HSE06 ΔSCF on r2SCAN+rVV10 geometries run on bare wurtzite ZnO(10-10), surface Zn atom (bonded to 3 O, and to O of the adsorbate; level with the adsorbate-free surface's top heavy atom) beside intact adsorbed EtOH, coverage 0.75 per nm² (remark: its calibration, in a metal, may not carry over) finished: core-level Zn 2p3/2 binding energy (from the vacuum level of the adsorbate-free surface, calibrated to one measured line) = 1026.37 eV